Calculated properties

β-Si3N4(0001) surface with 6.0 NH2 groups and 6.0 NH groups per nm², etch step (*N)2SiF2 + PF3(g) → (*N)SiF3 + *N(PF2) (PF3 breaking the Si-N back bond; once the site has reacted with 1 HF; the site also has a dative bond to *NH2), 1.50 nm² surface cell by rev-vdW-DF2//r2SCAN+rVV10 (remark: r2SCAN+rVV10 missed its lab check on barriers; other bonds change too) → activation energy from the adsorbed state 2.19 eV, ETS (relative to separated reactants) 1.80 eV, activation energy Ea of the reverse reaction from an intermediate 1.35 eV
amorphous Ga-Zn-O with Ga:Zn = 5:1, O atom (bonded to 3 Ga at 1.89 to 1.98 Å), quenched, defect-free, sample ID 7 by r2SCAN with semicore states (remark: such values missed their lab check; a learned potential made the glass) → ¹⁷O C_Q 3.60 MHz
wurtzite GaN in P6_3mc, #186, Ca_{Ga}-P_{N} pair, charge +1, atom: Ga with 3 N at 1.86 to 2.09 Å and 1 P at 2.16 Å, 2.2 Å from the defect by PBEsol ΔSCF on r2SCAN geometries (remark: such values missed their lab check, which had only other elements) → ΔBE(Ga 2p) vs. defect-free bulk 0.90 eV
bimolecular gas-phase exchange BCl2CH3 + Al(CH3)3 → BCl(CH3)2 + Al(CH3)2Cl by PBE0-D3(BJ)//ωB97X-D3(BJ) (remark: not checked against measurements) → enthalpy of activation at 298 K (singlet pathway, from separated reactants) -13.8 kJ mol⁻¹
BN in F-43m, #216, S_{N}-V_{B} pair, charge +1, spin 1/2, about Cs symmetry, nucleus: B with 4 N at 1.54 to 1.56 Å, 1.54 Å from the atom with the most spin, mean of 2 alike by DD-PBE0 on HSE06 geometries (remark: may be spin-contaminated) → ¹¹B Fermi contact term A_iso -17.8 MHz, dipolar hyperfine coupling T of ¹¹B (A∥ = a_iso + 2T) 2.85 MHz, boron-11 quadrupole coupling constant (QCC) -0.19 MHz, integrated spin magnetization in the atom's Voronoi volume -0.005 electrons
HCOOH on (CH3)3CN-precovered Mo(110) (1.7 (CH3)3CN/nm²), surface cell area 1.75 nm² by rev-vdW-DF2 (remark: this method missed its lab check on clean surfaces) → adsorption energy (negative values indicate binding) -1.74 eV
bilayer of GaSe-type Ga2SSe (S-Ga-Ga-Se from the bottom) on SnS2 in AbC AbbA stacking, stacking sequence read from the bottom up, capital letters denote anions, lattice-matched by strain by r2SCAN+rVV10 (remark: not checked against measurements) → VBM relative to the vacuum level above (at 0.21 of the way from Γ to K) -6.079 eV, layer 1 contribution to the VBM (layers counted from the bottom) 8 %, layer 2 contribution to the VBM (layers counted from the bottom) 92 %, CBM at M vs. vacuum (top surface) -4.935 eV, wavefunction weight on layer 1 from the bottom at the conduction band edge Ec 98 %, wavefunction weight on layer 2 from the bottom at the conduction band edge Ec 2 %
the aqueous cleavage of the Si-N bond of SiF3-NHBH2 (a cluster model of SiBN) by water, 3 further explicit waters, in pure water, an alternative to the lowest path found, associative path by r2SCAN-D4/SMD//B3LYP-D4 (remark: this method missed its lab check; rough, as a constrained structure stands in for a saddle; a structure keeps a stray imaginary mode; ωB97M-V's Si-N barriers are far below those from measured etch rates) → Δ‡G at 25 °C (greatest increase from the reactants or any preceding local minimum) 41.3 kJ mol⁻¹
clean cobalt (0001) surface, ordered monolayer of the phosphonic acid C10H6F17O3P (R-PO(OH)2 → RPO3* + H2, R = 1H,1H,2H,2H-perfluorodecyl), 3.17 molecules/nm², 1 per cell by rev-vdW-DF2 (remark: not checked against measurements) → monolayer formation energy per molecule from the uncoated substrate and the vapor (negative values favorable) -1.92 eV, grafting energy per unit area from the vapour onto the ungrafted surface (negative = favourable) -6.1 eV/nm², Φ_bare 5.23 eV
c-Si, Au_{Si}-Cr_{i} pair, total magnetic moment 3 μB for q = 0 and 4 μB for q = -1 by hybrid DFT (HSE06) (remark: such barriers missed their lab check, and real ones can be far lower) → Marcus-theory energy barrier to electron capture, initial charge 0 0.00 eV, Marcus barrier for hole capture in charge state -1 2.09 eV
amorphous In-Ga-O with In:Ga = 1:5, O atom (bonded to 3 Ga; 3.19 Å from the defect) at interstitial H (charge +1; as a hydroxyl; nearest metals Ga at 2.3 Å, Ga at 2.5 Å, Ga at 2.6 Å, Ga at 2.7 Å and Ga at 2.9 Å) by HSE06 on r2SCAN geometries (remark: such values missed their lab check; a learned potential made the glass) → ¹⁷O C_Q 5.27 MHz
monoclinic ZrO2 in P2_1/c, #14, Cl_{O}-Nb_{Zr} pair, charge +1, spin 1/2, on the O site with 3 Zr at a mean 2.09 Å, about C1 symmetry, nucleus: Cl with 1 Nb at 2.37 Å, 2 Zr at 2.45 to 2.62 Å and 3 O at 2.63 to 2.70 Å, part of the defect, 2.37 Å from the atom with the most spin by PBEsol on HSE06 geometries → integrated spin magnetization in the atom's Voronoi volume 0.026 electrons